Compound	Symmetry	Functional	Incompressibility [GPa]
ordered Y3Zn0.5Hg1.5In	I4mm, No. 107	PBEsol	70
In4As2NP	Cm, No. 8	PET-MAD-S 1.6 (machine-learned potential)	69
ordered CdGe0.5Si0.5As2	I-4, No. 82	LDA	68
CsBaAs	P4/nmm, No. 129	PET-OMat-S+D3(BJ) (machine-learned potential)	17
ordered Hf0.5Zr0.5Ge	P4/mmm, No. 123	PBEsol	123
NaZr2BiTe2	R-3m, No. 166	PBEsol	47
K2ZnSiS4	I-4, No. 82	PET-OMAD-S (machine-learned potential)	32
LaRh2Pd4	I4/mmm, No. 139	MACE-MPA-0 (machine-learned potential)	120
ScPt2In	Cmcm, No. 63	PBEsol	158
RhIr7	Fm-3m, No. 225	BLYP	283
Na2SrAsF	P4/mmm	PET-MAD-S 1.6 (machine-learned potential)	43
TiMoSe3Te	P3m1, No. 156	rev-vdW-DF2	43
MgHfNiPd	Cmm2	PBEsol	106
La2AsTe	P4/mmm	SevenNet-0 (machine-learned potential)	56
Ba3Ca3Se5S	Cm	PBEsol	46
MgSc2HfN4	P2/m, No. 10	PET-OMAD-S (machine-learned potential)	197
PtCo3Al4	P4/mmm	PET-OMat-S (machine-learned potential)	178
KPN2	Fd-3m, No. 227	rVV10	168
Li3VS2Se2	Cmm2, No. 35	PBEsol	11
Sr4MgTe5	R-3m, No. 166	PET-OMAD-S (machine-learned potential)	37
CdSnSSe	R-3m, No. 166	PET-MAD-S 1.6 (machine-learned potential)	61
ordered Mo1.5W0.5IrNi	Fmm2, No. 42	MACE-MPA-0 (machine-learned potential)	283
Al5Sn	Cmmm	PET-MAD-S 1.6 (machine-learned potential)	79
IrF3	R-3c, No. 167	r2SCAN	69
CuGa2AsS2	I-4m2, No. 119	PBEsol	79
Sr2SeI2	P-3m1, No. 164	optB88-vdW	19
AuRhO2	P63/mmc, No. 194	PET-MAD-S 1.6 (machine-learned potential)	186
Ca2CN2O	R-3m	MACE-MPA-0 (machine-learned potential)	72
ScRuGa5	P4/mmm, No. 123	HSE06	102
Hg2Zn4S3Se3	P3m1, No. 156	Stillinger-Weber (force field)	73
LaHfP2	R-3m, No. 166	PET-MAD-S 1.6 (machine-learned potential)	98
Al3Se2S2	C2/m	PBEsol	66